{"compound": "BaAg₂GeS₄", "space_group": "I222, #23", "method": "r²SCAN+rVV10", "enthalpy of formation [eV/atom]": -0.9}
{"compound": "Rb₂CdGeTe₄", "space_group": "I4̄2m, #121", "method": "r2SCAN meta-GGA", "enthalpy of formation [eV/atom]": -0.7}
{"compound": "Mg5Ga2", "space_group": "Ibam", "experiment": "formation enthalpy -48.53 kJ/mol (derived from measured fusion and liquid mixing enthalpies, fusion and mixing calorimetry)", "method": "r2SCAN meta-GGA", "enthalpy of formation [eV/atom]": -0.1}
{"compound": "PtAs", "space_group": "P3̄m1, #164", "method": "r2SCAN meta-GGA", "enthalpy of formation [eV/atom]": -0.4}
{"compound": "CuSbS₃", "space_group": "R3̄, #148", "method": "r²SCAN+rVV10", "enthalpy of formation [eV/atom]": -0.2}
{"compound": "Pd₆Ag₃Sn", "space_group": "C2/m, #12", "method": "r2SCAN meta-GGA", "enthalpy of formation [eV/atom]": -0.2}
{"compound": "CuNbTe2", "space_group": "P21/m", "method": "r²SCAN+rVV10", "enthalpy of formation [eV/atom]": -0.4}
{"compound": "LiSnP", "space_group": "P6₃mc, #186", "method": "r2SCAN meta-GGA", "enthalpy of formation [eV/atom]": -0.3}
{"compound": "Ca₃LaGe₂", "space_group": "Pmc2₁, #26", "method": "GGA-PBEsol", "enthalpy of formation [eV/atom]": -0.6}
{"compound": "Sc₄As₃Te", "space_group": "Cmmm, #65", "method": "r²SCAN+rVV10", "enthalpy of formation [eV/atom]": -1.6}
{"compound": "LaIr₂Ge₂", "space_group": "P4/nmm, #129", "method": "r2SCAN meta-GGA", "enthalpy of formation [eV/atom]": -0.9}
{"compound": "ordered W₀.₈₇₅Mo₀.₁₂₅", "space_group": "Im3̄m, #229", "method": "r2SCAN meta-GGA", "enthalpy of formation [eV/atom]": 0.0}